Computed values

crystal, symmetry, system, method, "calculated direct gap E_g,dir [eV]"
Cd2GeSiO6, "R3, No. 146", +1.6% strain applied along the [0001] axis, PBEsol, 2.069